Al3Sb2P(100) slab (Cmc21, No. 36), 12.5 Å thick film | HSE06 | calculated VBM–CBM gap: 1.84 eV
3C-SiC(110) slab (F-43m, No. 216), 10.8 Å slab, dangling bonds saturated with H | HSE06@PBE | electron affinity χ: 2.90 eV